Computed values

formula & system & functional & remark & reactive adsorption energy from the gas (negative if exothermic) [eV] \\
\hline
CF3 on hydroxylated anatase TiO2(001) with 4.7 terminal OH per nm² & coverage 0.78 per nm², reacted: split into COF2 (with O from the surface, unbound) and F (on Ti), 1 C-F bond opened & RPBE-D3//r²SCAN+rVV10 & not checked against measurements; electrons probably enter the slab's conduction band, so it's sensitive to the cell and method; the real surface's reconstruction is left out; other products may be lower & -2.27 \\
WCl5 on clean monoclinic HfO2(001) & coverage 0.95 per nm², reacted: split into WCl4 (on Hf and O) and Cl (on Hf), 1 W-Cl bond opened & rev-vdW-DF2//r²SCAN+rVV10 & not checked against measurements; the surface is metastable, as it has a lower form; other products may be lower & -4.07 \\
MoF6 on the clean bixbyite In2O3(111) surface & coverage 0.56 per nm², reacted: split into MoOF5 (with O from the surface, on In) and F (on In), 1 Mo-F bond opened & ωB97M-V//r²SCAN+rVV10 & not checked against measurements; other products may be lower & -4.26 \\
NF3 on O-precovered W(110) (half monolayer, threefold hollows, 2×1 periodicity) & coverage 0.88 per nm², reacted: split into N (on W) and 3 × F (on W), 3 F-N bonds opened & rev-vdW-DF2 & not checked against measurements; other products may be lower & -9.88 \\
Zr(NEtMe)4 adsorbed on Ge(100)-(2×1), with one OH and one H on each dimer, and every OH on the same side of the row & coverage 0.39 per nm², reacted: ZrC12H33N4 (with H from the surface, on O) & HSE06-D3//r²SCAN+rVV10 & not checked against measurements; other products may be lower & -2.69 \\
OH adsorbed on GaAs(100)-(2×2), ending in As dimers with one H each & coverage 0.78 per nm², reacted: OH2 (with H from the surface, unbound) & RPBE-D3//r²SCAN+rVV10 & not checked against measurements; other products may be lower & -2.50 \\
MoCl5 adsorbed on bare AlN(10-10) & coverage 1.08 per nm², reacted: split into MoCl4 (on Al and N) and Cl (on Al), 1 Mo-Cl bond opened & rev-vdW-DF2//r²SCAN+rVV10 & not checked against measurements; other products may be lower & -6.10 \\
F2 on GaN(0001) terminated by a 3:1 mix of OH and H2O on the top Ga atoms & coverage 0.95 per nm², reacted: split into 2 × F (on Ga), 1 F-F bond opened & rev-vdW-DF2//r²SCAN+rVV10 & not checked against measurements; the slab has an unscreened polarization field; the surface is metastable, as it has a lower form; other products may be lower & -2.66 \\